According to harmonic transition-state theory on rev-vdW-DF2, the surface reaction MoO2Br2_ads → MoO2Br_ads + Br_ads on Mo(110) with 10.7 × 10¹⁴ cm⁻² of preadsorbed NH (cell cross-section 1.12 nm^2) (remark: this method missed its lab check on clean surfaces' barriers; the layer rearranges into a higher form than its reference, and a lower one may exist; the barrier may be far too high, as the path may not begin at the reactant's lowest pose; the saddle has no imaginary mode on a rigid slab; may be too fast, as any rise to the separated fragments isn't counted) has a log10 of the forward rate constant in s⁻¹ (200 °C) of 3.0, a log10 of the forward rate constant in s⁻¹ (300 °C) of 4.5 and a log10 of the forward rate constant in s⁻¹ (400 °C) of 5.6.
According to PBEsol ΔSCF on r2SCAN+rVV10 geometries, a C atom (bonded to O and Mo, and to 2 Co of the surface) of intact adsorbed Mo(CO)6 on adsorbate-free Co (0001) facet (at a coverage of 1.19/nm²) (remark: its lab check passed, but had no case like this; at best metastable, as a reacted form is lower) has a core-level C 1s binding energy (from the Fermi level, calibrated to one measured line) of 285.79 eV.